Simulation summary

* the gas-phase dissociative ionization e⁻ + LaCl2(SMe) → LaCl2 + SMe⁺ + 2 e⁻: B2GP-PLYP-D3(BJ)//ωB97X-D3(BJ) (remark: not checked against measurements) thermochemical onset at 0 K 12.85 eV
* neutral loss of OAc on electron ionization of gaseous Ga(OAc)2 (products: Ga(OAc)⁺ + OAc + 2 e⁻): ωB97M-V//ωB97X-D3(BJ) (remark: not checked against measurements) thermochemical onset at 0 K 11.28 eV
* gas-phase dissociative ionization e⁻ + WCp(CO)2(NO) → WCp(CO)2⁺ + NO + 2 e⁻: ωB97M-V//ωB97X-D3(BJ) (remark: not checked against measurements; far from the other functionals; a ground state's spin is unsure) thermochemical onset at 0 K 10.55 eV
* the gas-phase dissociative electron attachment e⁻ + Ag(OH) → Ag + OH⁻: ωB97M-V//ωB97X-D3(BJ) (remark: not checked against measurements) thermochemical onset at 0 K 0.74 eV
* gas-phase ion-pair formation e⁻ + BMe2(OH2) → BMe(OH2)⁺ + CH3⁻ + e⁻: CCSD(T)//ωB97X-D3(BJ) (remark: not checked against measurements) thermochemical onset at 0 K 9.61 eV
* the gas-phase dissociative ionization e⁻ + IrF3Cl → IrF3⁺ + Cl + 2 e⁻: CCSD(T)//ωB97X-D3(BJ) (remark: not checked against measurements; includes a large, rough spin-orbit shift; a ground state's spin is unsure) thermochemical onset at 0 K 13.66 eV
* gas-phase dissociative electron attachment e⁻ + SiCl2(NMe2) → SiCl(NMe2) + Cl⁻: CCSD(T)//ωB97X-D3(BJ) (remark: not checked against measurements) thermochemical onset at 0 K -0.92 eV
* gas-phase dissociative ionization e⁻ + Ru(CO)3(NCMe) → Ru(CO)3⁺ + MeCN + 2 e⁻, NCMe: acetonitrile: r²SCAN-D4//ωB97X-D3(BJ) (remark: not checked against measurements) thermochemical onset at 0 K 9.22 eV
* fragmentation of an isolated Co(CO)(NO)(PF3) molecule into Co(CO)(NO)⁻ and PF3 upon electron attachment: PBE0-D3(BJ)//ωB97X-D3(BJ) (remark: not checked against measurements) thermochemical onset at 0 K -0.25 eV
* gas-phase dissociative ionization e⁻ + AlMe2I → AlMeI + CH3⁺ + 2 e⁻: PBE0-D3(BJ)//ωB97X-D3(BJ) (remark: not checked against measurements) thermochemical onset at 0 K 13.33 eV
* gas-phase dissociative electron attachment e⁻ + MeSH → CH3⁻ + SH, parent molecule: methanethiol: r²SCAN-D4//ωB97X-D3(BJ) (remark: not checked against measurements) thermochemical onset at 0 K 3.05 eV
* gas-phase dissociative ionization e⁻ + Se(OH)(OiPr) → Se(OH)⁺ + OiPr + 2 e⁻: ωB97M-V//ωB97X-D3(BJ) (remark: not checked against measurements) thermochemical onset at 0 K 11.59 eV
* gas-phase dissociative electron attachment e⁻ + SnMe3(NH2) → SnMe3⁻ + NH2: CCSD(T)//ωB97X-D3(BJ) (remark: not checked against measurements) thermochemical onset at 0 K 1.72 eV
* gas-phase ion-pair formation e⁻ + SiMe2(nBu) → SiMe(nBu)⁺ + CH3⁻ + e⁻: r²SCAN-D4//ωB97X-D3(BJ) (remark: not checked against measurements) thermochemical onset at 0 K 9.72 eV
* gas-phase ion-pair formation e⁻ + CoCl2(SMe2) → CoCl2⁻ + Me2S⁺ + e⁻: ωB97M-V//ωB97X-D3(BJ) (remark: not checked against measurements) thermochemical onset at 0 K 7.01 eV
* gas-phase ion-pair formation e⁻ + SiH2MeCl → SiHMeCl⁺ + H⁻ + e⁻: B2GP-PLYP-D3(BJ)//ωB97X-D3(BJ) (remark: not checked against measurements) thermochemical onset at 0 K 10.53 eV
* reaction ZnFCl(g) + e⁻ → ZnCl⁺(g) + F(g) + 2e⁻: CCSD(T)//ωB97X-D3(BJ) (remark: not checked against measurements) thermochemical onset at 0 K 14.15 eV
* gas-phase dissociative electron attachment e⁻ + PH2(OEt) → PH(OEt)⁻ + H: ωB97M-V//ωB97X-D3(BJ) (remark: not checked against measurements) thermochemical onset at 0 K 2.48 eV
* dissociative ionization of gaseous SnCl3(NH2) by electron impact to give SnCl3 + NH2⁺ + 2 e⁻: PBE0-D3(BJ)//ωB97X-D3(BJ) (remark: not checked against measurements) thermochemical onset at 0 K 13.98 eV
* reaction MoBr(CO)(g) + e⁻ → Mo(CO)⁺(g) + Br(g) + 2e⁻: CCSD(T)//ωB97X-D3(BJ) (remark: not checked against measurements) thermochemical onset at 0 K 10.52 eV
* gas-phase electron-impact dissociative ionization SnH3(SH) + e⁻ → H⁺ + SnH2(SH) + 2e⁻: B2GP-PLYP-D3(BJ)//ωB97X-D3(BJ) (remark: not checked against measurements) thermochemical onset at 0 K 16.59 eV
* the gas-phase ion-pair formation e⁻ + Zr(MeCp)2(OMe) → Zr(MeCp)2⁺ + OCH3⁻ + e⁻: ωB97M-V//ωB97X-D3(BJ) (remark: not checked against measurements) thermochemical onset at 0 K 8.35 eV
* the gas-phase dissociative ionization e⁻ + GaMe2(hfac) → GaMe(hfac)⁺ + CH3 + 2 e⁻, hfac: hexafluoroacetylacetonato: r²SCAN-D4//ωB97X-D3(BJ) (remark: not checked against measurements) thermochemical onset at 0 K 9.54 eV
* gas-phase dissociative ionization e⁻ + TiCl3(acac) → TiCl3⁺ + acac + 2 e⁻, acac: acetylacetonato: B2GP-PLYP-D3(BJ)//ωB97X-D3(BJ) (remark: not checked against measurements) thermochemical onset at 0 K 12.87 eV